We ran GGA-PBEsol on ordered Mg0.8Zn0.2S (No. 160) (-0.75% uniaxial strain along [11-20]) and found that its electron effective mass is 0.23 m_e.

When ordered Hf0.75Zr0.25O2 (No. 121) (+2% biaxial strain in the (001) plane, other dimensions held) is calculated with LAK (remark: doubtful), the electron effective mass is 0.91 m_e.

We ran HSE06+D3 on HgO (P3221) and found that its electron effective mass is 1.20 m_e.

When carbon dioxide (No. 136) is calculated with HSE, the electron effective mass is 0.71 m_e.